First-principles data

crystal, symmetry, case, method, result
rutile SnO2, P42/mnm, "Cl substituting for O, 1 in 32", r2SCAN, length of lattice vector a 4.817 angstrom; cell length c 3.228 angstrom; average distance from the dopant site to its 3 nearest neighbors 2.433 angstrom; volume change per atom 3.240 %
MoN2, P6_3/mmc, -, PBEsol, length of lattice vector a 2.888 angstrom; cell length c 7.702 angstrom